## LaPtAlSi2 [I4mm]
r2SCAN meta-GGA results
ΔH_f: -0.88 eV/atom

## GaOHF2 [Ima2]
r²SCAN+rVV10 results
ΔH_f: -2.26 eV/atom

## FeTa4P [P4/nbm]
r2SCAN meta-GGA results
cell volume per atom: 15.6 Å3/atom

## Ag2Li4F11 [P-1]
r2SCAN meta-GGA results
computed smallest valence-to-conduction band separation at the same k-point: 0.52 eV

## KTeO3 [Fm-3m]
r²SCAN+rVV10 results
density: 5.30 g/cm^3
cohesion energy: 3.81 eV/atom

## Sr5Sb3Cl [P63/mcm]
DFT (PBE) results
density: 4.63 g/cm^3
formation energy with respect to competing phases: -67 meV per atom
cohesion energy: 3.30 eV/atom

## lenaite (silver iron sulfide)
r2SCAN meta-GGA results
density: 4.55 g/cm^3
formation energy with respect to competing phases: -33 meV per atom
cohesion energy: 3.80 eV/atom
experiment: density 4.53 g/cm³ (chalcopyrite)

## Na2MgMn3Cl11 [Cm]
r²SCAN+U results
computed band-gap energy: 0.07 eV

## MnFe3B [Pmmn]
r2SCAN meta-GGA results
cell volume per atom: 10.4 Å3/atom

## Cd3Pt15Gd2 [R-3m]
r2SCAN meta-GGA results
computed band-gap energy: 0.00 eV

## CrThSe3 [Pnma]
r2SCAN meta-GGA results
total magnetic moment per atom: 0.80 μB per atom

## cesium tellurite [P-3]
DFT (PBE) results
total magnetic moment per atom: 0.00 μB per atom

## tetragonal perovskite strontium hafnate
r²SCANh results
ΔH_f: -3.66 eV/atom
experiment: SrHfO3 (monoclinic): formation enthalpy -1827 kJ/mol

## Gd3ONSe2 [C2/m]
r2SCAN meta-GGA results
density: 7.30 g/cm^3
formation energy with respect to competing phases: 1 meV per atom
cohesion energy: 6.04 eV/atom

## CrP2O6 [C2/m]
r²SCAN+U results
density: 2.89 g/cm^3

## W6Tl2Te3S3 [P-62m]
r2SCAN meta-GGA results
cell volume per atom: 24.6 Å3/atom